Simulation summary

According to DD-RSH-CAM, iron replacing antimony (Fe_Sb) in tellurantimony (antimony tritelluride) (remark: this charge state isn't settled) has a minimum Fe–Te interatomic distance in charge state -1 of 2.87 Å and an iron displacement from the lattice site in the -1 charge state of 0.12 Å.
According to r2SCAN+rVV10, iron replacing cadmium (Fe_Cd) in cubic cadmium(II) telluride has a minimum Fe–Te interatomic distance in charge state +1 of 2.62 Å, an iron displacement from the lattice site in the +1 charge state of 0.04 Å, a minimum Fe–Te interatomic distance in charge state 0 of 2.67 Å and an iron displacement from the lattice site in the 0 charge state of 0.05 Å.